Computed values

[DD-r²SCANH with spin-orbit coupling] GaBe₂CuTe₄ in I4̄: theoretical Eg = 1.45 eV